Computed values

compound  system  method  remark  reaction energy (from the separated reactants to the separated products) [eV]
hydrogen-passivated germanium (001) surface with 2×1 periodicity  reaction SiCl4(g) + H* → SiCl3* + HCl(g) (exchange with a surface group; the two bonds swap partners) at a surface Sn atom next to Ge, 2.56 nm² cell  r2SCAN+rVV10  not checked against measurements  0.28